Calculated properties

amorphous mixed oxide of indium, gallium and zinc in the atomic proportions 2:1:3, O atom (neighbours Zn at 1.94 Å (which has 4 O), In at 2.04 Å (5 O), In at 2.05 Å (5 O); 3.08 Å from the defect) at an O vacancy (charge 0; the missing O was bonded to 2 In and 1 Zn; nearest metals Zn at 1.7 Å, In at 1.9 Å, In at 2.1 Å, In at 3.3 Å and Zn at 3.5 Å); r²SCAN with half a core hole (remark: such values missed their lab check; a learned potential made the glass; it may ionize in a larger cell); O K-edge absorption onset shift relative to the same atom without the defect: -0.37 eV; shift in the center of gravity of the O K-edge absorption relative to the same atom without the defect: -0.05 eV